DFT results

With SevenNet-l3i5 (machine-learned potential), we obtain for ZnGeH6 [R-3] a G_Hill of 13.77 GPa, a polycrystalline Young's modulus (Hill) of 34.92 GPa, a C11 of 41.47 GPa, a C12 of 10.80 GPa, a C13 of 18.83 GPa and a C33 of 50.02 GPa.

Calculations on Cu2InAlO4 [P2/m] with SevenNet-l3i5 (machine-learned potential) yield a G_Hill of 52.72 GPa, a polycrystalline Young's modulus (Hill) of 141.6 GPa, a Poisson's ratio νH in the Hill approximation of 0.343, a polycrystalline longitudinal elastic wave velocity vl of 6.220 km s⁻¹, a polycrystalline transverse sound velocity of 3.043 km s⁻¹ and a Debye temperature from elastic constants of 442.8 K.

Calculations on cesium tellurite [P321] with r²SCAN yield a G_Hill of 7.90 GPa, a polycrystalline Young's modulus (Hill) of 21.08 GPa, a C11 of 36.54 GPa, a C12 of 19.25 GPa and a C13 of 11.95 GPa.

Calculations on Co6FePd [Cmmm] with PET-OMat-S (machine-learned potential) yield a G_Hill of 77.81 GPa, a polycrystalline Young's modulus (Hill) of 202.6 GPa, a Poisson's ratio νH in the Hill approximation of 0.302, a polycrystalline longitudinal elastic wave velocity vl of 5.455 km s⁻¹, a polycrystalline transverse sound velocity of 2.905 km s⁻¹ and a Debye temperature from elastic constants of 426.7 K.